Simulation summary

compound  space group  functional  result
γ-Fe2WO6  -  r²SCAN  largest atom-resolved magnetic moment 3.81 μ_B; μ_0M_s 0.00 T; min(E_non-FM) − EFM -157 meV per magnetic atom
Ti3Co3BeSi2  P-62m  PBE  largest atom-resolved magnetic moment 0.42 μ_B; μ_0M_s 0.14 T; abs((N_↑ − N_↓)/(N_↑ + N_↓)) at EF 23 %; min(E_non-FM) − EFM 0.1 meV per magnetic atom
CeAl2PuO6  I-42m  r2SCAN+U  largest atom-resolved magnetic moment 4.53 μ_B; μ_0M_s 0.66 T; min(E_non-FM) − EFM 1 meV per magnetic atom
Li8GdAg  C2/m  r²SCAN  largest atom-resolved magnetic moment 7.46 μ_B; μ_0M_s 0.00 T; abs((N_↑ − N_↓)/(N_↑ + N_↓)) at EF 0.0 %; min(E_non-FM) − EFM -21 meV per magnetic atom